According to PET-OMAD-S (machine-learned potential), tetragonal Co₂WAl [P4/mmm, tetragonal] has a c44 of 158.4 GPa, a polycrystalline Poisson's ratio ν (Hill average) of 0.264, an aggregate compressional wave velocity VP of 5.892 km s⁻¹, a S-wave velocity of the polycrystalline material of 3.339 km s⁻¹ and a Debye temperature (elastic) of 483.1 K.
At the MACE-MPA-0 (machine-learned potential) level, Mn8B3C [P422] shows a c44 of 163.6 GPa, a polycrystalline Poisson's ratio ν (Hill average) of 0.222, an aggregate compressional wave velocity VP of 7.578 km s⁻¹, a S-wave velocity of the polycrystalline material of 4.529 km s⁻¹ and a Debye temperature (elastic) of 727.4 K.
At the PET-OMAD-S (machine-learned potential) level, tetragonal LaNi₂Si₂ [I4/mmm, tetragonal] shows a c44 of 82.02 GPa, a polycrystalline Poisson's ratio ν (Hill average) of 0.289, an aggregate compressional wave velocity VP of 5.461 km s⁻¹, a S-wave velocity of the polycrystalline material of 2.976 km s⁻¹ and a Debye temperature (elastic) of 393.5 K.
According to PET-MAD-S 1.6 (machine-learned potential), tetragonal MgAs₂ [I4₁22, tetragonal] has a c44 of 22.21 GPa and a polycrystalline Poisson's ratio ν (Hill average) of 0.285.
According to MACE-MPA-0 (machine-learned potential), trigonal Mg₃Zn₃S₂Te₄ [P3m1, trigonal] has a c44 of 13.71 GPa, a polycrystalline Poisson's ratio ν (Hill average) of 0.331, an aggregate compressional wave velocity VP of 3.957 km s⁻¹, a S-wave velocity of the polycrystalline material of 1.990 km s⁻¹ and a Debye temperature (elastic) of 217.0 K.
At the PBEsol level, cubic Sr₆GeO₈ [Fm-3m, cubic] shows a c44 of 52.85 GPa, a polycrystalline Poisson's ratio ν (Hill average) of 0.251, an aggregate compressional wave velocity VP of 5.958 km s⁻¹, a S-wave velocity of the polycrystalline material of 3.433 km s⁻¹ and a Debye temperature (elastic) of 445.9 K.
According to PBEsol, tetragonal Ba₂Nb₂Se₂OF₂ [I4/mmm, tetragonal] has a c44 of 44.39 GPa, a polycrystalline Poisson's ratio ν (Hill average) of 0.280, an aggregate compressional wave velocity VP of 4.662 km s⁻¹, a S-wave velocity of the polycrystalline material of 2.579 km s⁻¹ and a Debye temperature (elastic) of 320.9 K.
According to PBEsol, tetragonal Ca₂Au [I4/mmm, tetragonal] has a c44 of 16.35 GPa, an intraband plasma frequency ωp (isotropic average) of 4.979 eV, an intraband plasma energy for polarisation parallel to the basal plane of 4.952 eV, a ħω_p,c of 5.034 eV, a directionally averaged resistivity–mean free path product of 13.10 10⁻¹⁶ Ω m² and a basal-plane ρλ of 13.06 10⁻¹⁶ Ω m².